DFT results

When the Te(Cl) defect (8-fold site) in Cs6OCl4 [R-3c, #167] (site fraction 1/16) is calculated with r2SCAN, the M_tot per cell is 1 μB and the largest local magnetic moment (spin contribution) is 0.267 μB.
When a neutral C vacancy in SiC [I-4m2] (under +1% of biaxial strain in the (001) plane, 32-atom cell, Si-rich) is calculated with PBE, the formation enthalpy is 4.12 eV.